1. (20-3)-oriented Mg₃N₇Zr₄ surface [No. 12]: DFT-r2SCAN work function Φ 2.42 eV
2. BeTe₂Zn [No. 115]: DD-r2SCANH with spin-orbit coupling theoretical bandgap 2.49 eV
3. NiAs-type CuSn [P63/mmc], (10-12) surface, slab: large: DFT-r2SCAN Ead of H using r²SCAN 0.00 eV, r2SCAN Ead(CO) -0.94 eV, r²SCAN adsorption energy difference ΔE_H − ΔE_CO 0.94 eV
4. silver bismuth sulphide (AgBiS₂) [No. 15], (-113) slab: the study of adsorption in HSE06 (starting from r2SCAN+rVV10's structures) adsorption energy E_ads of O at the HSE06 level 1.99 eV, adsorption energy E_ads of S at the HSE06 level 0.87 eV, HSE06 adsorption energy difference ΔE_O* − ΔE_S* 1.12 eV